compound; system; functional; remark; minimum bond distance r_min(Ru–Ru) [angstrom]; longest Ru–Ru bond length [angstrom]; d_min(Ru_surf–C_ads) [angstrom]; length of the longest ruthenium–carbon bond to the adsorbed species [angstrom]
Ru(0001) slab with an ordered (2×2) overlayer of O adatoms in threefold hcp positions (¼ monolayer); "surface Ru atom (bonded to 9 Ru, and to 2 C of the adsorbate; 1.1 Å below the adsorbate-free surface's top heavy atom; one of 2 alike) beside intact adsorbed benzaldehyde, coverage 0.99 per nm²"; r2SCAN+rVV10; a bond of the surface opens; 2.62; 2.77; 2.38; 2.46